DFT results

tetragonal rutile stannic oxide, Na_Sn, Na doping level: 25% by DFT-r2SCAN → net μ_spin per cell 3 μ_B, highest spin moment of any atom 0.790 μ_B
Ca2MnPd3As4 (P-4m2) by PBEsol+DMFT → largest paramagnetic-state d-shell local moment at long times 3.658 μ_B, max. d-shell μ_inst 3.793 μ_B
(010) orthorhombic GaAl₂As₂Sb surface (Imm2), 18.5 Å thick by DFT-PBEsol → surface energy σ 0.8 J/m2
Ca2SnBi4 (I4/mmm), neutral Ca vacancy, 28-atom cell, from the pure elements by PET-OMat-S (machine-learned potential) → E_f 2.0 eV
tetragonal YNi₄As₂ (P4₂/mnm), Ni_As⁰, 28-atom supercell by DFT-r2SCAN → avg. 1NN radial relaxation around the defect (+ outward, − inward) 0.008 Å, max. displacement of host atoms 0.121 Å
(100) tetragonal Rb₂SiH₅F surface (I4mm), 8.6 Å thick by DFT-HSE06 → electron affinity 1.4 eV
tetragonal Ru₂PtCoAl₄ (P4/mmm) by DFT-PBEsol → volume per atom 13 Å³ per atom
monoclinic ordered Hg₀.₂₅Zn₀.₇₅S₀.₂₅Se₀.₇₅ (Cm) by r²SCAN+SOC → computed direct gap E_g,dir 0.956 eV
rhombohedral TaNb₅C₃ (R3) by mTASK → mean density of states in a window of roughly ±0.4 eV centred on E_F 0.312 states/eV per atom
(100) tetragonal SrPd₂InSn surface (P4/nmm), 7.0 Å thick by vdW-DF-C09 (remark: doubtful: it includes the strain energy of another functional's geometry) → surface energy σ 1.1 J/m2
monoclinic ordered Sc₂Ni₃Sn₀.₅Ge₁.₅ (Pm) by DFT-r2SCAN → computed electronic band gap 0.0 eV
A15 Mo₃Sn (Pm3̄n), W_Sn, substituted fraction x = 1/8 by DFT-HSE06 → ΔE_sub 0.7 eV
(100) monoclinic Mg₃Pt₇ surface (C2/m), 20.8 Å thick by r²SCAN+D3(BJ) → surface energy σ 2.0 J/m2
Hf2CSb (P63/mmc) by DFT-PBEsol → mean density of states in a window of roughly ±0.2 eV centred on E_F 0.454 states/eV per atom
monoclinic Mg₂ScCu (C2/m), Cd_Mg (12-fold site), substituted fraction x = 1/16 by DFT-PBEsol → ΔE_sub -0.4 eV
hexagonal ScAgGe (P6̄m2) by DFT-r2SCAN → mean density of states in a window of roughly ±0.4 eV centred on E_F 0.326 states/eV per atom
hexagonal Sc₃ZnO (P6₃/m), F_O, substituted fraction x = 1/6 by DFT-r2SCAN → unit-cell edge length a 6.182 Å, c-axis lattice parameter 5.078 Å, average distance from the dopant site to its 6 nearest neighbors 2.315 Å, change in average atomic volume 0.489 %
cubic Laves phase EuPt₂, Fe_Pt, substituted fraction x = 1/16 by DFT-PBEsol → ΔE_sub 1.4 eV
cubic RhCoAl₂ (Fm3̄m), Fe_Co, substituted fraction x = 1/8 by AM05 → ΔE_sub 0.2 eV
monoclinic Au₆AgSn₅ (Pm), Zn_Ag, substituted fraction x = 1/4 by DFT-HSE06 → mean density of states in a window of roughly ±0.4 eV centred on E_F 0.299 states/eV per atom
orthorhombic Ti₃Ir₂CuGaAl₂ (Amm2) by DFT-r2SCAN → unit-cell edge length a 2.987 Å, length of lattice vector b 12.41 Å, c-axis lattice parameter 7.186 Å, theoretical density 8.920 g/cm³, average nearest-neighbor distance ⟨d_NN⟩ 2.572 Å, shortest nearest-neighbor distance 2.470 Å
cubic V₁₂Co₃Pd (Fm3̄) by MACE-MPA-0 (machine-learned potential) → heat of formation -0.2 eV per atom
Sn3Si5C4Ge4 (Cm) by DFT-r2SCAN → heat of formation 0.3 eV per atom
tetragonal ScMnPt₂ (I4/mmm) by DFT-PBEsol → wavenumber of the lowest-lying optical phonon at the Brillouin zone centre (negative if imaginary) 97.43 cm⁻¹